crystal & symmetry & system & theory & result \\
\hline
6R-tantalum diselenide & R3m & -0.5% (0001) biaxial strain & HSEsol & density of states N(E) averaged over approximately EF ± 0.2 eV 0.481 states/eV per atom \\
yttrium cobalt phosphide YCo2P2 & I4/mmm & - & PET-OMat-S (machine-learned potential) & frequency of the lowest Γ-point optical mode (negative values denote imaginary frequencies) 167.8 cm^-1 \\
PdGeS2Se & C2/m & +0.75% (010) biaxial strain & rev-vdW-DF2 & electron band mass 0.37 m_e \\
ScPd2Ni intermetallic & P4/mmm & non-spin-polarized & WC & density of states N(E) averaged over approximately EF ± 0.4 eV 0.950 states/eV per atom \\